DFT results

HSE06 hybrid DFT gives Cd on Ga's site next to S on N's site in wurtzite GaN in P63mc (charge +1, spin 1/2, about C1 symmetry, nucleus: Ga with 4 N at 1.93 to 1.95 Å, 1.95 Å from the atom with the most spin, the lower in isotropic coupling's size of 2 such) (remark: the isotropic part lacks core polarization) a principal ⁶⁹Ga hyperfine value (smallest in size) of -78.6 MHz, a principal ⁶⁹Ga hyperfine value (middle in size) of -82.9 MHz and a principal ⁶⁹Ga hyperfine value (largest in size) of -85.3 MHz.